InGaZnO4 (IGZO) (#10), H–vacancy defect pair (H_i–V_O), with an ordered cation distribution, O site with local environment 1 Ga + 3 In, mean neighbour distance 2.15 Å, net spin moment 0 μB when the charge is +3 and 1 μB when it is +2, in a metastable geometry when it is +2 / DD-r2SCAN (remark: one charge is never the lowest (negative U); the pair isn't bound at some charges; an unsure charge correction; from an extrapolated curve; such barriers missed their lab check, and real ones can be far lower) / classical electron trapping barrier from configuration-coordinate potential energy curves, defect charge +3 before capture 0.00 eV / Marcus activation energy for electron capture by the defect in charge state +3 0.00 eV / Marcus-theory energy barrier to hole capture, initial charge +2 1.39 eV
free-standing wurtzite (P6_3mc) AlN(0001) slab with 6 cation layers, 2×2 supercell, 3 F⁻ adsorbed on the positive surface and as many H⁺ on the negative surface per 33 Å² cell / r2SCAN+rVV10 (remark: not checked against measurements) / diagonal component of the surface stress tensor along the 6.20 Å cell edge (tension positive) 2.01 N/m / in-plane surface stress normal to the 6.20 Å lattice vector (positive = tensile) 0.29 N/m / shear surface stress abs(f_12) (axis 1 along the 6.20 Å lattice vector) 0.01 N/m
a-SiO2 slab with 4.1 surface OH per nm², reaction O-H* + SiMe3(NEt2) → O-SiMe3* + HNEt2 (SiMe3(NEt2) = (diethylamino)trimethylsilane), 1.45 nm² supercell, gas pressure 10 Pa / transition-state theory on r2SCAN+rVV10 (remark: this method missed its lab check on sticking probabilities; one patch of a glass that a learned potential made; the adsorbed and transition states count from slightly different forms of the surface; the reference surface relaxed to a lower form; the slab has a lower form) / Arrhenius activation energy at 250 °C, relative to the adsorbed state 0.49 eV / log10 of the frequency factor for reaction of the adsorbed molecule in s⁻¹ at 250 °C 11.7 / log10[k(250 °C)/s⁻¹] for the adsorbed precursor state reacting 6.9
a-InGaZnO (In:Ga:Zn = 5:1:6), O atom (bonded to 4 Zn; 2.54 Å from the defect) at an O vacancy (charge +2; the missing O was bonded to 2 In and 2 Zn; nearest metals Zn at 2.3 Å, In at 2.4 Å, Zn at 2.5 Å, In at 2.6 Å and Zn at 3.0 Å) / HSE06 on r2SCAN geometries (remark: such values missed their lab check; a learned potential made the glass) / C_Q(¹⁷O) 1.95 MHz
bare Ir(111), ordered monolayer of the thiol C18H38S (R-SH → RS* + ½ H2, R = octadecyl), 3.93 molecules per nm², 1 per cell / optB88-vdW on rev-vdW-DF2 geometries (remark: this kind of calculation missed its lab check; such changes were mostly too negative; noisy by about 0.05 eV) / work function shift relative to the uncoated surface -1.95 eV
β-Si3N4(0001) with 6.0 × 10^14 cm⁻² NH2 and 6.0 × 10^14 cm⁻² NH, etch step (*N)2Si(OH)2 + HCOOH(g) → (*N)Si(OCHO)(OH)2 + *NH (HCOOH breaking the Si-N back bond; once the site has reacted with 1 H2O; the site also has a dative bond to *NH2), 1.50 nm² slab cell / ωB97M-V//r2SCAN+rVV10 (remark: r2SCAN+rVV10 missed its lab check on barriers) / intrinsic barrier from the adsorbed state 2.95 eV / transition state energy with respect to the separated reactants 2.27 eV / activation energy of the reverse reaction 3.23 eV
bare Ru(0001) surface, (tert-butylimido)tris(dimethylamido)tantalum adsorbed on a full inhibitor layer of aniline (bound by aniline → C6H6N* + ½ H2; 1.9 per nm²), in-plane cell area 1.57 nm² / optB88-vdW//r2SCAN+rVV10 (remark: not checked against measurements) / non-dissociative adsorption energy (negative if bound) -1.27 eV
cadmium-doped wurtzite ZnO (25% of cation sites), (0001) film, equibiaxial strain -1%, one SQS realization (Zn36Cd12O48), single polarization domain / r2SCAN (remark: the same calculation in r2SCAN+rVV10 missed its lab check) / piezoelectric charge constant d33,f of a clamped film, perpendicular to the film plane 6.17 pm/V
wurtzite GaN with B on 2.08% of the cation sites, stress-free, one quasi-random Ga47BN48 cell / PBEsol (remark: not checked against measurements) / lattice constant a 3.169 Å / c-axis lattice parameter 5.165 Å
O vacancy with two H inside, in amorphous InGaZnO (cation ratio In:Ga:Zn = 3:1:1), mean of the values at the individual sites / DD-PBE0 (remark: a learned potential made the glass; not checked against measurements) / transition level (2+/0) below E_c -0.52 eV / E_C − ε(+2/0) after any downhill hop in each charge state -0.36 eV
one Ni atom on free-standing graphene with a six-atom hole (one ring) whose 6 rim atoms each carry one H, where it lands / r2SCAN+rVV10 (remark: this method missed its lab check) / distance from the sheet's mid-plane 1.41 Å
polar orthorhombic (Pca21) HfO2 with Lu on 6.25% of the cation sites and Nb on 6.25% of the cation sites, stress-free, one quasi-random Hf28Lu2Nb2O64 cell, uniform polarization reversal with the polar and spacer layers swapping roles / LDA (remark: the same calculation in r2SCAN+rVV10 missed its lab check; another path to the same state is lower; real films switch at far lower fields) / intrinsic coercive field from the maximum slope of the switching path, forward 19.8 MV/cm / E_c,int from the path's maximum slope, backward direction 19.5 MV/cm
the reaction SiH3Cl* → SiH3* + Cl* on Si-terminated tetragonal MoSi2(112) precovered with 12.1 O per nm², 1.24 nm² cell / harmonic transition-state theory on optB88-vdW//rev-vdW-DF2 (remark: the same calculation in rev-vdW-DF2 missed its lab check on clean surfaces' barriers; the surface itself rearranges; the layer has a lower arrangement that the search missed; may include a further rebuilding of the surface) / log10 k_fwd (s⁻¹) at 200 °C -0.5 / log10 k_fwd (s⁻¹) at 300 °C 1.8 / log10 k_fwd (s⁻¹) at 400 °C 3.4 / log10 of the reverse rate constant in s⁻¹ at 300 °C, per site at unit coverages 4.1
an isolated pair of neutral Mg and Zn atoms, lowest electronic state found, head-on collision, by centre-of-mass energy / scalar-relativistic r2SCAN (remark: not checked against measurements) / internuclear separation at closest approach for E = 1 eV 2.210 Å / internuclear separation at closest approach for E = 3 eV 1.893 Å / internuclear separation at closest approach for E = 10 eV 1.485 Å / internuclear separation at closest approach for E = 30 eV 1.160 Å / internuclear separation at closest approach for E = 100 eV 0.885 Å / internuclear separation at closest approach for E = 300 eV 0.666 Å
gas-phase dissociation SiMe2(OiPr) → SiMe(OiPr) + CH3 / r2SCAN-D4//ωB97X-D3(BJ) (remark: not checked against measurements) / dissociation energy at 0 K 2.28 eV
O vacancy in amorphous In–Ga–O with a cation ratio In:Ga of 1:1, S4 (180-atom structural model) / HSE06 (remark: a learned potential made the glass; not checked against measurements; the RPA puts such levels lower in energy; corrected for the glass's own relaxation) / CTL (+2/0) depth from the CBM, most stable site at each charge -0.05 eV
baddeleyite-type hafnia, H–Ba defect pair (H_i–Ba_Hf), C1-symmetric defect with net charge -3 / PBEsol at r2SCAN's lattice (remark: may depend on the cell's size and k-points) / shortest H–Hf bond length at the defect 2.039 Å
gas-phase ligand exchange Cu(acac)2 + SiH2Cl2 → Cu(acac)Cl + SiH2ClOC(CH3)(CHC(CH3)(O)), acac: acetylacetonate / transition-state theory with Eckart tunneling on ωB97M-V//ωB97X-D3(BJ) (remark: not checked against measurements) / log₁₀[k_∞(100 °C)/(cm³ molec⁻¹ s⁻¹)] -23.1 / log₁₀[k_∞(200 °C)/(cm³ molec⁻¹ s⁻¹)] -21.6 / log₁₀[k_∞(300 °C)/(cm³ molec⁻¹ s⁻¹)] -20.6 / log₁₀[k_∞(400 °C)/(cm³ molec⁻¹ s⁻¹)] -19.9
Cu(C3H6NO2)(H2O)4⁺ (aq), octahedral, doublet, ligand bound by 1 amine N and 1 carboxyl O; ligand, in any protonation state: L-alaninate / B3LYP-D4/C-PCM with no outer waters / bond distance between the copper centre and the carboxyl O donor atom 1.966 Å / bond distance between the copper centre and the ligand's amine N atom 2.000 Å / shortest Cu–O(aqua) bond length 2.046 Å / max. copper–water bond length r(Cu–O_w) 2.421 Å
zinc-blende InP (F-43m), O on P's site, charge 0, spin 1/2, about Td symmetry, nucleus: P with 4 In at 2.56 Å, 7.23 Å from the atom with the most spin, mean of 12 alike, the lower in isotropic coupling's size of 2 such / DD-PBE0 on HSE06 geometries / spin density integrated over the atom's Voronoi cell 0.001 electrons
reaction MoBr4(g) + 2 chd(g) → Mo(s) + 2 C6H6(g) + 4 HBr(g), chd: 1,3-cyclohexadiene / ωB97M(2) with measured sublimation enthalpies (remark: the same calculation in ωB97M-V missed its lab check) / enthalpy change of the reaction at 298 K -0.36 eV
vapor-phase conversion of Pt(CH3)2 into PtH(CH3O)(CH3)2 via CH3OH oxidative addition / ωB97X-D3(BJ) / Hirshfeld atomic charge q(Pt) in the product 0.46 e
pristine Co(0001), ordered monolayer of the thiol C12H23F3S (R-SH → RS* + ½ H2, R = 12,12,12-trifluorododecyl), 1-molecule cell, 4.76 molecules/nm² / rev-vdW-DF2 (remark: this kind of calculation missed its lab check) / monolayer thickness (top atom of the uncoated surface to top atom of the molecules, excluding H) 15.9 Å
a 6-layer stack of WSe2 in AbA BcB CaC AbA BcB CaC stacking, sites lettered from the bottom, anions in capitals / HSE06 on r2SCAN+rVV10 geometries (remark: not checked against measurements) / computed bandgap energy 1.56 eV
the fcc Rh(111) / 7 atomic planes of bcc Ta(110) / fcc Rh(111) junction, listed from the bottom up, matched at 11:9:11 surface cells, strained by up to 0.4%, each crystal's close-packed rows turned from the last one's by 5° then 5°, the two leads aligned / r2SCAN (remark: an idealized interface) / areal Bader charge density of the bottom Rh -6.3 e/nm² / electrons lost per unit area by the Ta (Bader analysis, negative if gained) 12.7 e/nm² / Bader charge transfer per unit area, top Rh (positive when this Rh donates electrons) -6.4 e/nm²
V_O–2H complex near the interface of a-Al2O3 on a-InGaZn4O7, in the amorphous InGaZn4O7, 1.0 Å away from interface 1 / HISS (remark: one site in one model; a lower structure may be missing; the passivant doesn't stay bonded at the defect; not checked against measurements) / binding energy of 2 H relative to free atoms (positive = bound), with the Fermi level at the valence band maximum of amorphous InGaZn4O7 10.90 eV / binding energy against dissociation into 2 free H atoms (positive = bound), at E_F = E_V + E_g/2 of amorphous InGaZn4O7 7.50 eV
4H-silicon carbide (#186), interstitial Ti atom, lowest-energy configuration for each charge state / DD-r2SCAN (remark: not checked against measurements) / double donor level (2+/+) above E_v 1.99 eV / pressure derivative of the (+2/+1) level position above the valence-band maximum 0 meV/GPa / rate of change with pressure of E_C − E_T for the (+2/+1) level 3 meV/GPa
single gas-phase pair of neutral Co and Zr atoms, lowest of the calculated electronic states / scalar-relativistic r2SCAN / energy separation of the two lowest-lying electronic configurations found at an internuclear distance of 1 Å 0.39 eV / energy separation of the two lowest-lying electronic configurations found at an internuclear distance of 1.1 Å 0.35 eV / energy separation of the two lowest-lying electronic configurations found at an internuclear distance of 1.2 Å 0.25 eV / energy separation of the two lowest-lying electronic configurations found at an internuclear distance of 1.3 Å 0.10 eV / energy separation of the two lowest-lying electronic configurations found at an internuclear distance of 1.4 Å 0.07 eV / energy separation of the two lowest-lying electronic configurations found at an internuclear distance of 1.5 Å 0.13 eV
MgO (Fm-3m), interstitial F / DD-RSH-CAM (remark: a lower state may be missing; a further charge may be stable; this method missed its lab check) / lowest charge state that is stable -1 e
1.5×10²¹ cm⁻³ C-doped Si3Ge (P-4m2 host, Ge-site dopant fraction 12.5%), ordered alloy supercell, periodic charge-neutral doping, pristine r2SCAN lattice constants, SOC not included / TASK on r2SCAN geometries (remark: not checked against measurements) / electron–dopant scattering potential (rms matrix element × cell volume) for states 1.14 Å⁻¹ apart and 0.20 eV from the band edge 10 eV Å³
coincidence interface of Si-terminated CoSi2(111) with N-terminated wurtzite AlN(000-1), commensurate 9:13 interface supercell, rotated 13.9°, AlN strained 0.7%/0.7% / PBEsol (remark: the same calculation in r2SCAN missed its lab check; an idealized interface) / work of separation with each face keeping its interfacial atoms 3.56 J/m^2
hexagonal germania, interstitial Si atom / DD-RSH-CAM (remark: the guest may have taken a host atom's site; this charge state isn't settled) / nearest-neighbour Si–O distance, charge state +4 1.57 Å / nearest-neighbour Si–O distance, charge state +2 1.57 Å